Simulation summary

PBEsol run on alpha-YC2 finished: formation energy from the elements = -0.23 eV atom⁻¹; vs lab value: formation enthalpy -27 kcal/mol (298 K)